| Formula | Symmetry | Case | Functional | Remark | Result |
|---|---|---|---|---|---|
| amorphous Si4O5N2 | - | reaction Si-O + HF → Si-F + H-O of one molecule with one Si-O bond, at one 1.65 Å bond picked for a low product, with the attacked Si bonded to 2 O and 2 N, and the leaving O to 2 Si at an angle of 91° to the bond, at the transition state | r2SCAN+rVV10 | a learned potential made the glass; the attacked bond doesn't fully break | Bader charge of the attacked Si 3.12 e; Bader charge of the leaving O -1.57 e; Bader charge of the molecule's F -0.80 e; Bader charge of the transferred H 0.70 e |
| amorphous HfO$_{2}$ with 6.7 OH per 100 Å² of surface | - | reaction O-H* + MoO2Cl2 → O-MoO2Cl* + HCl at a full inhibitor layer of butanethiol (bound by BuSH + OH* → C4H9S* + H2O; 3.3 per nm²), less one molecule per cell,, cell footprint 1.19 nm², gas pressure set to 10 Pa | transition-state theory on HSE06-D3(BJ)//r2SCAN+rVV10 | not checked against measurements; one patch of a glass that a learned potential made; with estimated vibrations | Arrhenius activation energy of the reaction from the adsorbed state (400 °C) 0.58 eV; log10 of the rate constant of the reaction from the adsorbed state in s⁻¹ (400 °C) 8.9; log10 of the reverse rate constant in s⁻¹ (400 °C) 10.9; Arrhenius activation energy of desorption of the gaseous product (400 °C) 0.37 eV; log10 of the rate constant of desorption of the gaseous product in s⁻¹ (400 °C) 12.9; log10 of the reaction probability per collision (400 °C) -0.1 |
| silanol-terminated α-quartz SiO$_{2}$(0001) slab (geminal SiOH: 9.7 nm⁻²) | - | F atom (bonded to O of the surface; accepting an H bond from O) of reacted F2 (split into FHO (with OH from the slab, with no bond to the surface) and F (on Si)), coverage 0.70 × 10¹⁴ cm⁻² | r2SCAN ΔSCF on r2SCAN+rVV10 geometries | its lab check passed, but had no case like this; other products may be lower; less sure, as electrons probably drifted into a level that the hole pulls down | core-level F 1s binding energy (from the vacuum level of the adsorbate-free surface, calibrated to one measured line) 692.88 eV |
| bare Ru(0001) | - | bis(ethylcyclopentadienyl)ruthenium adsorbed on a full inhibitor layer of 2,2,6,6-tetramethyl-3,5-heptanedione (enol) (bound by Hthd → C11H19O2* + ½ H2; 1.9 per nm²), 1.57 nm² cell, gas at 10 Pa | transition-state theory on optB88-vdW//r2SCAN+rVV10 | not checked against measurements; with estimated vibrations | log10 of the equilibrium fractional coverage by the intact molecule, ignoring reactions (250 °C) -7.4 |
| gas-phase reaction Cu(NEt2) → Cu(NHEt) + C2H4 | - | - | ωB97M-V//PBE0-D3(BJ) | not checked against measurements | reaction enthalpy at 298 K 80.3 kJ/mol; Gibbs energy of reaction at 298 K and 1 bar 31 kJ/mol; Gibbs energy of reaction at 500 K and 1 bar -4 kJ/mol; Gibbs energy of reaction at 700 K and 1 bar -38 kJ/mol |
| CCC* dissociation into C2* and C* on Ir(111) | - | - | rev-vdW-DF2 | not checked against measurements | reaction energy (each species adsorbed separately) -0.43 eV |
| β-Si$_{3}$N$_{4}$ | - | O–vacancy defect pair (O$_{N}$–Va$_{N}$), charge -1, spin 1/2, on the N site with 3 Si at a mean 1.73 Å and the N site with 3 Si at a mean 1.74 Å, about Cs symmetry, nucleus: N with 3 Si at 1.72 to 1.90 Å, 1.9 Å from the atom with the most spin, mean of 2 alike | PBEsol on HSE06 geometries | - | isotropic ¹⁴N hyperfine coupling a 2.94 MHz; axial ¹⁴N hyperfine coupling b (A∥ = a + 2b) 1.80 MHz; quadrupole coupling eQVzz/h of ¹⁴N -2.12 MHz; net spin on the atom (in its Voronoi cell) 0.044 electrons |
| one Al atom on a free-standing 1H-MoSe$_{2}$ sheet with an isolated Mo vacancy | - | - | r2SCAN+rVV10 | not checked against measurements; the atom falls into the opening, which then holds it; leaving the opening costs more | barrier to pass through the sheet from where it lands 0.00 eV |
| a Ga vacancy with added 3 H near the interface of amorphous Al2O3 on amorphous InGa3Zn2O8 | - | 2.2 Å into the amorphous InGa3Zn2O8 from interface 1 | HSE06 hybrid DFT | one site in one model; the defect moves or rebonds away from this site; not checked against measurements | binding energy (positive if bound) relative to 3 free H atoms (Fermi level at the CBM of amorphous InGa3Zn2O8) 9.73 eV |
| Si DB with three C nearest neighbours near the interface of SiO$_{2}$/4H-SiC, polar faces | - | 0.8 Å into the 4H-SiC from interface 1, the Si face, (0001), of 4H-SiC against SiO2, total charge 0, reaction: Si-H + NH3 → Si-NH2 + H2 | r2SCAN meta-GGA | one path at one site in one model; the bonds that change differ from those named; a higher saddle may be missing; only H's modes are counted, with one too many at the saddle; not checked against measurements | zero-point correction to the forward barrier (with hydrogen) 0.021 eV; zero-point correction to the forward barrier (with deuterium) 0.015 eV; zero-point correction to the reverse barrier (with hydrogen) 0.226 eV; zero-point correction to the reverse barrier (with deuterium) 0.160 eV; zero-point correction to the reaction energy (with hydrogen) -0.206 eV; zero-point correction to the reaction energy (with deuterium) -0.146 eV |
| amorphous oxide with a metal composition of In:Ga:Zn = 2:1:1 | - | Ga atom (bonded to 4 O; 3.85 Å from the defect) at an O vacancy (charge +2; the missing O was bonded to 3 In and 1 Zn; nearest metals Zn at 2.1 Å, In at 2.2 Å, In at 2.8 Å, In at 2.9 Å and Ga at 3.1 Å) | LAK on r2SCAN geometries | such values missed their lab check; a learned potential made the glass; includes a lasting rearrangement of the glass | quadrupole coupling C_Q of ⁷¹Ga 14.1 MHz |
| H_i near the SiO$_{2}$/Si(001) interface in model 3 | - | depth 8.3 Å in Si (interface 1), bonded to 2 Si in charge state +1 and to 1 Si in charge state -1 | HSE06 hybrid DFT | one site in one model; this method missed its lab check | transition level above valence band of Si (+1/-1) 0.76 eV; transition level below conduction band of Si (+1/-1) 0.37 eV; transition level above valence band of amorphous SiO2 (+1/-1) 4.17 eV; transition level below conduction band of amorphous SiO2 (+1/-1) 3.31 eV |
| reaction CoCp(CO)2* → Co(cyclo[CCHCHCHCH])(CO)2* + H* on Si-terminated CoSi2(111) precovered with 1.3 Co(Cp) per nm² | - | surface cell area 1.49 nm² | harmonic transition-state theory on r2SCAN+rVV10//rev-vdW-DF2 | the same calculation in rev-vdW-DF2 missed its lab check on clean surfaces' barriers; an adsorbed state may be short-lived | log10 of the forward rate constant in s⁻¹ (200 °C) 6.6; log10 of the forward rate constant in s⁻¹ (300 °C) 7.6; log10 of the forward rate constant in s⁻¹ (400 °C) 8.4 |
| amorphous phase of InGaZnO$_{4}$ (270 K/ps quench) | - | O atom (bonded to 1 In, 1 Ga and 2 Zn; 3.22 Å from the defect) at interstitial H (charge +1; as a hydroxyl; nearest metals Zn at 2.4 Å, Zn at 2.5 Å, Zn at 2.6 Å, Ga at 2.6 Å and In at 2.6 Å) | r2SCAN meta-GGA | not checked against measurements; a learned potential made the glass; without the cell's charged background, about 0.2 eV higher per unit of positive charge; with the core hole its sign may differ | initial-state O 1s binding-energy shift (relative to its element's mean in the defect-free film) -0.05 eV; initial-state O 1s binding-energy shift (relative to the same atom without the defect) 0.01 eV |
| cubic In$_{2}$O$_{3}$ | - | In-site Mg (Mg$_{In}$), charge +1, spin 1, on the In site with 6 O at a mean 2.19 Å, about C1 symmetry, nucleus: In with 6 O at 2.12 to 2.32 Å, 4.28 Å from the atom with the most spin | HSE06 hybrid DFT | a lower, rearranged state exists; the isotropic part lacks core polarization | isotropic ¹¹⁵In hyperfine coupling a -62.1 MHz; axial ¹¹⁵In hyperfine coupling b (A∥ = a + 2b) 1.63 MHz |
| gas-phase dissociation GaMe2(OAc) → GaMe(OAc) + CH3 | - | - | ωB97M-V//ωB97X-D3(BJ) | not checked against measurements | bond dissociation energy at 0 K 3.34 eV |
| single Sb-for-Rh substitution 0.5 Å deep in Si-terminated RhSi(011) (MnP prototype) | - | lattice constants ordered b < a < c, antimony displaced from the site upon relaxation | RPBE on rescaled rev-vdW-DF2 geometries | the same calculation in rev-vdW-DF2 missed its lab check on pure metals; metastable, as the impurity lies lower away from the site | substitution energy (Sb taken from gaseous SbH3 minus 3/2 H2, Rh returned to solid Rh) 0.47 eV |
| wurtzite AlN with 16.7% Ca and 8.33% V on the cation sublattice | - | fully relaxed Al$_{36}$Ca$_{8}$V$_{4}$N$_{48}$ supercell, one special quasi-random structure | r2SCAN+rVV10 | - | density 3.282 g/cm³; effective polar phonon frequency (perpendicular to c) 567 cm-1; effective polar phonon frequency (along c) 522 cm-1 |
| a free-standing (011) film of 8 cation layers cut from monoclinic (P21/c) Hf0.5Zr0.5O2 | - | Hf and Zr in alternate planes, with 3 × (O replaced by NH) on each face per 38 Å² cell | r2SCAN+rVV10 | not checked against measurements; sensitive to the arrangement of H | mean bond length in cation layer 1 (counted from the face with the higher vacuum level) 2.097 Å; mean bond length in cation layer 2 (counted from the face with the higher vacuum level) 2.154 Å; mean bond length in cation layer 3 (counted from the face with the higher vacuum level) 2.137 Å; mean bond length in cation layer 4 (counted from the face with the higher vacuum level) 2.132 Å; mean bond length in cation layer 5 (counted from the face with the higher vacuum level) 2.132 Å; mean bond length in cation layer 6 (counted from the face with the higher vacuum level) 2.136 Å |
| model ruthenium native oxide, disordered RuO$_{2}$ on Ru(0001), OH density 3.8 per nm² | - | butylphosphonic acid adsorbed, 1.57 nm² supercell | r2SCAN+rVV10 | not checked against measurements; a lower, reacted state exists; one patch of a glass that a learned potential made | molecular adsorption energy (negative if bound) -2.25 eV |
| magnesium–niobium neutral-atom pair in isolation | - | head-on impact, CM-frame energies, lowest electronic state obtained | scalar-relativistic MP2 | not checked against measurements | distance of closest approach (at 1 eV) 2.151 Å; distance of closest approach (at 3 eV) 1.917 Å; distance of closest approach (at 10 eV) 1.598 Å; distance of closest approach (at 30 eV) 1.299 Å; distance of closest approach (at 100 eV) 0.993 Å; distance of closest approach (at 1000 eV) 0.4995 Å |
| initially bare Cu(110), then modified (added Cl: 1.4 per nm²) | - | recoil ejection of CuCl from the surface, kick along the outward normal to the group CuCl as a whole with ligands that it shared with its neighbours, which has 7 Cu-Cu and 1 Cl-Cu bonds to the surface and whose Cu lies 1.83 Å below the highest atom, 0.72 nm² cell at 0 K, one trajectory after a recoil of 4.452 eV | r2SCAN molecular dynamics | - | gain in potential energy (at 273.79 fs) 4.06 eV |
| H-transfer step from adsorbed BH$_{2}$ to the Mo(110) surface, BH$_{2}$* → BH* + H* | - | - | RPBE//rev-vdW-DF2 | not checked against measurements | reaction energy (each species adsorbed separately) 0.12 eV |
| gas-phase reaction GaEt3(SMe2) → GaEt3 + Me2S | - | - | a collision-limit estimate on PBE0-D3(BJ) | not checked against measurements | log10 of an upper bound on the high-pressure rate constant in s⁻¹ (200 °C) 11.8; log10 of an upper bound on the high-pressure rate constant in s⁻¹ (300 °C) 12.9 |
| gas-phase reaction HfCpCl3 + B(OH)(OSiH3)2 → Hf(OB(OSiH3)2)CpCl2 + HCl | - | second reactant: a molecular model of boron's hydroxyl; surface modeled: silica | PBE0-D3(BJ)//ωB97X-D3(BJ) | not checked against measurements | activation enthalpy at 298 K (from separated reactants, singlet path) 19.6 kJ/mol |
| TiSi2 | Fddd | Si vacancy at the stacking fault on (001), with a shift of 1/4[110], axes b < a < c | RPBE on r2SCAN geometries | not checked against measurements | segregation energy (on the site nearest the fault plane, negative if bound) -0.020 eV; segregation energy (on the lowest site near the fault, negative if bound) -0.062 eV |
| Mo(NH$_{3}$)(CO)$_{4}$* on the Mo/N-terminated β-Mo$_{2}$N(001) surface | - | - | rev-vdW-DF2 | - | Mo-N bond length within the adsorbate 2.26 Å |
| amorphous oxide with a metal composition of In:Ga:Zn = 1:1:4 | - | In atom (neighbours O at 2.00, 2.09, 2.10 and 2.11 Å; nearest metal Zn at 3.15 Å; 2.5 Å from the defect) at an O vacancy (charge +1; the missing O was bonded to 1 In, 1 Ga and 2 Zn; nearest metals Ga at 1.8 Å, Zn at 2.2 Å, In at 2.5 Å, Zn at 2.6 Å and Zn at 3.2 Å) | r2SCAN meta-GGA | a learned potential made the glass; this form is never the stable one in HSE06 | net s spin on the atom (in its PAW sphere) 0.002 electrons; net p spin on the atom (in its PAW sphere) 0.000 electrons; net d spin on the atom (in its PAW sphere) 0.002 electrons |
| HfCl$_{4}$ on 1 ML F-capped Si(111) (one F atop each top Si) | - | adsorbed without dissociation, 0.87/nm² | RPA@PBEsol//r2SCAN+rVV10 | not checked against measurements; an idealized termination; at best metastable, as a reacted form is lower in r2SCAN+rVV10 | adsorption energy (negative if bound) -0.26 eV |
| Ga$_{2}$O$_{3}$ in the amorphous phase | - | O atom (neighbours Ga at 1.84 Å (which has 4 O), Ga at 1.90 Å (5 O), Ga at 1.91 Å (3 O); 3.06 Å from the defect) at an O vacancy (charge 0; the missing O was bonded to 3 Ga; nearest metals Ga at 1.5 Å, Ga at 1.7 Å, Ga at 2.2 Å, Ga at 3.3 Å and Ga at 3.5 Å), spectral broadening 1 eV, measured ZnO peak used as the energy calibration standard | LAK with a full core hole on r2SCAN geometries | such values missed their lab check; a learned potential made the glass | onset of the O K-edge absorption (where the cross-section reaches 0.25 Mb) 532.74 eV; centroid of the O K-edge absorption (over 528 to 548 eV) 539.05 eV; peak energy of the O K-edge absorption (1st of 4 peaks) 534.7 eV; peak energy of the O K-edge absorption (2nd of 4 peaks) 538.7 eV; peak energy of the O K-edge absorption (3rd of 4 peaks) 543.6 eV; peak energy of the O K-edge absorption (4th of 4 peaks) 546.9 eV |
| gaseous TiCl2(NEtMe)⁻ | - | triplet, anion of: dichloro(ethylmethylamido)titanium | B2GP-PLYP-D3(BJ)//ωB97X-D3(BJ) | the singlet is spin-contaminated, so the true gap may differ much | electronic energy of the singlet relative to the triplet 0.29 eV |
| yttrium–tantalum neutral-atom pair in isolation | - | zero of energy at infinitely separated atoms, lowest electronic state obtained | scalar-relativistic PBE0 | not checked against measurements | interaction energy (0.35 Å apart) 9606.8 eV; interaction energy (0.4 Å apart) 6588.2 eV; interaction energy (0.45 Å apart) 4639.6 eV; interaction energy (0.5 Å apart) 3292.7 eV; interaction energy (0.6 Å apart) 1719.9 eV; interaction energy (0.7 Å apart) 974.3 eV |